* trigonal Ba3CaTa2O9 (space group P-3m1), [1-100]–[11-20] shear strain: +1.5%: r²SCAN nearest-neighbor distance averaged over all atoms 2.176 Å, minimum first-shell coordination distance d_min of Ca 2.256 Å, maximum distance from Ca to its first-shell neighbors 2.282 Å
* cubic VFeCoGa (space group F-43m), ε_biax = +1.6% in the (001) plane, all other strains zero: r²SCAN (remark: doubtful) nearest-neighbor distance averaged over all atoms 2.497 Å, minimum first-shell coordination distance d_min of Ga 2.497 Å, maximum distance from Ga to its first-shell neighbors 2.497 Å
* wolframite-type ScTaO4, ε_biax = +1.5% in the (010) plane, all other strains zero: HSE06 nearest-neighbor distance averaged over all atoms 1.966 Å, minimum first-shell coordination distance d_min of Sc 2.111 Å, maximum distance from Sc to its first-shell neighbors 2.186 Å
* Rb2NiBr5 (space group I4mm), on the lattice of Cs2NiBr5: PBEsol nearest-neighbor distance averaged over all atoms 2.687 Å, mean distance between the rubidium site and the 10 closest atoms 3.692 Å
* ZrSSe (space group R-3m), on the lattice of PtSSe: r2SCAN+D3(BJ) nearest-neighbor distance averaged over all atoms 2.543 Å, mean distance between the zirconium site and the 6 closest atoms 2.564 Å
* trigonal ZrVNbN3 (space group P3m1), in the ZrTiNbN3 lattice: r²SCAN nearest-neighbor distance averaged over all atoms 2.186 Å, mean distance between the vanadium site and the 6 closest atoms 2.139 Å
* rhombohedral HfNb2MoO6 (space group R3), in the HfV2MoO6 lattice: r²SCAN nearest-neighbor distance averaged over all atoms 2.032 Å, mean distance between the niobium site and the 6 closest atoms 2.095 Å
* tetragonal TiPdAu (space group I4mm), ε_biax = -1.5% in the (110) plane, all other strains zero: r²SCAN nearest-neighbor distance averaged over all atoms 2.688 Å, minimum first-shell coordination distance d_min of Ti 2.677 Å, maximum distance from Ti to its first-shell neighbors 2.886 Å
* Ti3AuN (space group Pm-3m), +3% biaxial strain in the (001) plane, other dimensions held: r²SCAN nearest-neighbor distance averaged over all atoms 2.262 Å, minimum first-shell coordination distance d_min of N 2.058 Å, maximum distance from N to its first-shell neighbors 2.120 Å
* rhombohedral La2CoNiO6 (space group R-3), [11-20]–[1-100] shear strain: +1.2%: r²SCAN nearest-neighbor distance averaged over all atoms 2.012 Å, minimum first-shell coordination distance d_min of Co 1.891 Å, maximum distance from Co to its first-shell neighbors 1.899 Å
* rhombohedral Ga5N2P2As (space group R3m), in the Al5N2P2As lattice: r²SCAN nearest-neighbor distance averaged over all atoms 2.130 Å, average Ga-site bond length (first coordination sphere) 2.206 Å
* tetragonal CdZnO2 (space group P-4m2), in the MgZnO2 lattice: r²SCAN nearest-neighbor distance averaged over all atoms 1.927 Å, mean distance between the cadmium site and the 4 closest atoms 2.079 Å
* trigonal CoPdSn2 (space group P-3m1), in the CoCuSn2 lattice: r²SCAN nearest-neighbor distance averaged over all atoms 2.555 Å, mean distance between the palladium site and the 8 closest atoms 2.661 Å
* rhombohedral Ca2Co3Au (space group R-3m), ε_biax = +2% in the (10-10) plane, all other strains zero: r²SCAN nearest-neighbor distance averaged over all atoms 2.731 Å, minimum first-shell coordination distance d_min of Co 2.539 Å, maximum distance from Co to its first-shell neighbors 3.386 Å
* orthorhombic Ca3GeO (space group Imma), ε_biax = +2.25% in the (001) plane, all other strains zero: HSE06 nearest-neighbor distance averaged over all atoms 2.546 Å, minimum first-shell coordination distance d_min of O 2.394 Å, maximum distance from O to its first-shell neighbors 2.422 Å
* tetragonal ZrTe (space group P4/nmm), ε_biax = +2.4% in the (001) plane, all other strains zero: r2SCAN+D3(BJ) nearest-neighbor distance averaged over all atoms 2.977 Å, minimum first-shell coordination distance d_min of Zr 2.977 Å, maximum distance from Zr to its first-shell neighbors 3.294 Å